Simulation summary

[vdW-DF-C09] KLaZr2O6 (space group Imm2) (remark: doubtful: it includes the strain energy of another functional's geometry): structural energy difference relative to the Pmma form = 40.62 meV/atom
[AM05] 2H-Si0.5Ge0.5 (remark: doubtful: it includes the strain energy of another functional's geometry): structural energy difference relative to the Pmma form = 16.22 meV/atom
[GFN1-xTB (tight binding)] wurtzite SiC, B4-type starting model: structural energy difference relative to the Pmma form = -538.8 meV/atom
[PET-MAD-S 1.6 (machine-learned potential)] AuCd (space group P-6m2) (remark: doubtful: it relaxed to a cell whose proportions differ from the given one's by over 8%): structural energy difference relative to the Pmma form = 88.58 meV/atom
[r2SCAN] RhCu (space group Pm-3m) (remark: doubtful: it includes the strain energy of another functional's geometry): structural energy difference relative to the Pmma form = 29.14 meV/atom
[SevenNet-l3i5 (machine-learned potential)] ordered Si0.5Sn0.5 (space group Pm-3m): structural energy difference relative to the Pmma form = 315.1 meV/atom
[PBEsol] LaHfNO2 (space group Imma): structural energy difference relative to the Pmma form = -76.59 meV/atom